DFT results

According to PBE+D3, vacancy-ordered double perovskite cesium tin(IV) iodide(111) surface (20.9 Å film) (remark: doubtful: it includes the strain energy of another functional's geometry) has an E_surf of 0.14 J/m^2.
At the revPBE level, the (010) surface of NbIrGe (space group Pnma) (3.9 Å film) (remark: doubtful: it includes the strain energy of another functional's geometry) shows an E_surf of 1.72 J/m^2.